crystal, symmetry, case, functional, remark, result
Ti(C6H6) on the Si-terminated (021) facet of TiSi2 in the C49 structure (axis convention a < c < b), -, -, r2SCAN+rVV10//rev-vdW-DF2, the same calculation in rev-vdW-DF2 missed its lab check, "formation energy with Ti(s), CH4(g) and H2(g) as reference states 4.34 eV"
cubic BAs, F-43m, "Hf on B's site, charge +1, Hf relaxed off the site, no free-carrier scattering, 1e20 defects/cm³", r2SCAN + T-matrix and Boltzmann transport, this method missed its lab check on dopants that give free carriers, "lattice thermal conductivity κL at 300 K in the mass-only approximation for defect scattering 121 W m⁻¹ K⁻¹; κL (300 K, defect IFC perturbation only) 113 W m⁻¹ K⁻¹"
amorphous 3:1:2 indium-gallium-zinc oxide, -, "O atom (neighbours Zn at 1.92 Å (which has 4 O), Zn at 1.92 Å (4 O), In at 2.13 Å (6 O); 2.59 Å from the defect) with the most spin in its sphere at interstitial H (charge 0; as H on metal; nearest metals Zn at 1.7 Å, Zn at 1.8 Å, Zn at 3.0 Å, In at 3.6 Å and In at 3.7 Å)", LAK on r2SCAN geometries, a learned potential made the glass; the structure isn't a minimum in HSE06; this form is never the stable one in HSE06, isotropic component of the ¹⁷O hyperfine tensor -39.0 MHz; smallest-magnitude principal value of the ¹⁷O hyperfine tensor -8.0 MHz; intermediate-magnitude ¹⁷O A-tensor principal component -8.0 MHz; oxygen-17 principal hyperfine parameter A of largest magnitude -101 MHz
Ga2O3 in the amorphous phase, -, "Ga atom (bonded to 4 O; to 5 O without the defect; 3.84 Å from the defect) at an O vacancy (charge +2; the missing O was bonded to 3 Ga; nearest metals Ga at 2.2 Å, Ga at 2.3 Å, Ga at 2.7 Å, Ga at 3.3 Å and Ga at 3.8 Å)", HSE06 on r2SCAN geometries, "such values missed their lab check; a learned potential made the glass; the sign means little, as η is near 1", ⁷¹Ga quadrupole coupling constant (C_Q) -15.0 MHz